Calculated properties

Formula	Space group	Case	Method	Remark	Result	measured
Y3AlO6	Cmc21	O vacancy, site 8b at 0.16 0.02 0.27	r2SCAN with HSE06 band edges	-	(+2/+1) charge transition level above the VBM 3.36 eV; (+2/+1) charge transition level below the CBM 2.71 eV; (+1/0) charge transition level above the VBM 4.36 eV; (+1/0) charge transition level below the CBM 1.71 eV; (0/−1) charge transition level above the VBM 5.53 eV; (0/−1) charge transition level below the CBM 0.55 eV	-
(100) diamond cubic Si surface	-	Si-terminated, with Si beneath, from the bulk band edges	DFT-HSE06	-	E$_{vac}$ − E$_{VBM}$ 5.37 eV	ionisation energy = 5.3 eV (diamond, single crystal, (100) face, clean 2x1 reconstructed surface)
rock-salt PbSe	-	$\mathrm{Co_{Pb}}$ defect, under the most favorable growth conditions for the defect	r2SCAN+rVV10 with HSE06 band edges	-	E$_{form}$ at the VBM (q = 0) 0.81 eV; E$_{form}$ at the VBM (q = -1) 1.68 eV	-
(111) SrRh$_{2}$ surface	Fd$\bar{3}$m	Rh-terminated, with Sr beneath and, on the other side, Sr-terminated, with 3 Rh beneath	DFT-r2SCAN	-	surface energy averaged over both terminations 1.21 J/m2; mean direction-averaged surface stress (tensile positive) 2.3 N/m	-
(100) Sc$_{2}$CuAu$_{3}$ surface	P4mm	terminated by half a plane of ScAu$_{2}$, with ScCuAu beneath	DFT-r2SCAN	-	surface energy 1.68 J/m2	-
(110) Sr$_{2}$HfGeO$_{6}$ surface	P4/mmm	terminated by half a plane of O, with Sr$_{2}$HfGeO$_{2}$ beneath	DFT-r2SCAN	-	surface energy 1.12 J/m2	-
(100) Zn$_{4}$P$_{6}$ON$_{12}$ surface	I$\bar{4}$3m	terminated by half a plane of P, with 2 Zn beneath, from the bulk band edges	DFT-HSE06	-	E$_{vac}$ − E$_{VBM}$ 7.32 eV	-
Ba2(BO3)Br	P-3m1	self-trapped hole	DFT-r2SCAN	-	stabilisation energy of the self-trapped state 0.50 eV; trap level above the valence band edge 1.55 eV; energy cost of the lattice distortion 1.05 eV	-
Co4Al3Ge	Pmmm	(001) surface, ending in CoGe over Co and, on the other side, ending in Co over Al	DFT-r2SCAN	-	surface energy averaged over both terminations 1.75 J/m2; mean direction-averaged surface stress (tensile positive) 3.4 N/m	-
Sr$_{2}$GaTaO$_{6}$	I4/m	$\mathrm{Ho_{Sr}}$ defect	r2SCAN with HSE06 band edges	further charges may be stable	unpaired electron count excluding 4f shells at charge +1 0.00; unpaired electron count excluding 4f shells at charge 0 1	-
CdAlAsSe	R3m	In on Cd's site, in the growth that favours it most	r2SCAN+rVV10 with HSE06 band edges	-	defect formation energy with E$_{F}$ halfway between the VBM and CBM 0.07 eV	-
La$_{0.208}$In$_{1.792}$O$_{3}$	Ia$\bar{3}$	random solid solution	DFT-r2SCAN	-	mean separation between nearest-neighbor indium and oxygen atoms 2.20 angstrom; mean separation between nearest-neighbor lanthanum and oxygen atoms 2.38 angstrom	-
(001) Ba$_{2}$NdBiO$_{6}$ surface	C2/m	terminated by half a plane of Bi, with 2 O beneath, from the bulk band edges	DFT-r2SCAN	4f levels left out	conduction band minimum below the vacuum level 1.98 eV	-
Ta$_{2}$Cr$_{2}$C$_{3}$	C2/m	-	DFT-r2SCAN	-	volume per atom 11.1 Å³/atom	-
CaAgP	P$\bar{6}$2m	$\mathrm{Li_{Ca}}$ defect, under the most favorable growth conditions for the defect	r2SCAN with HSE06 band edges	-	E$_{form}$ at the VBM (q = 0) 0.25 eV; E$_{form}$ at the VBM (q = -1) 0.28 eV	-
FeSe2	Pa-3	(110) surface, ending in half a plane of Se over FeSe and Se	DFT-r2SCAN	-	work function 5.09 eV	-
ZnTa2O6	P42/mnm	self-trapped electron	DFT-r2SCAN	-	stabilisation energy of the self-trapped state 0.41 eV; trap level below the conduction band edge 1.50 eV; energy cost of the lattice distortion 1.09 eV	-
ScAlN$_{2}$	Pmc2$_{1}$	$\mathrm{Zr_{Sc}}$ defect	r2SCAN with HSE06 band edges	-	number of unpaired electrons in the +1 charge state 0.00; number of unpaired electrons in the 0 charge state 1; number of unpaired electrons in the -1 charge state 2	-
RbI3	Pnma	Te on I's site, site 4c at 0.13 0.25 0.54, in equilibrium with the phases into which the crystal would decompose	r2SCAN+rVV10 with HSE06 band edges	further charges may be stable	E$_{form}$ at the VBM (q = +1) 0.39 eV; E$_{form}$ at the VBM (q = 0) 1.49 eV; E$_{form}$ at the VBM (q = -1) 2.47 eV	-
(10$\bar{1}$0) NiPt$_{3}$ surface	P6$_{3}$/mmc	terminated by 2 Pt, with NiPt beneath	DFT-r2SCAN	-	surface energy 1.60 J/m2	-
(11$\bar{1}$) AgInSeS surface	Cc	Ag-terminated, with S beneath, from the bulk band edges	r2SCAN+rVV10	-	conduction band minimum below the vacuum level 5.06 eV	-
SrCu2O4	I41/a	interstitial H, in equilibrium with the phases into which the crystal would decompose	r2SCAN with HSE06 band edges	-	E$_{form}$ at the VBM (q = +1) -0.79 eV; E$_{form}$ at the VBM (q = 0) 0.89 eV; E$_{form}$ at the VBM (q = -1) 3.71 eV	-
UFe2Si2	I4/mmm	(103) surface, ending in Fe over Si	DFT-r2SCAN	-	work function 4.07 eV	-
NaErS$_{2}$	R$\bar{3}$m	self-trapped hole polaron	DFT-r2SCAN	no self-trapped carrier was found	stabilisation energy of the self-trapped state 0.00 eV	-